{"formula": "InAl2As2P", "sg": "Pm", "xc": "SevenNet-0+D3(BJ) (machine-learned potential)", "lowest optical-branch frequency at the BZ center (negative for an imaginary mode) [1/cm]": 55.13}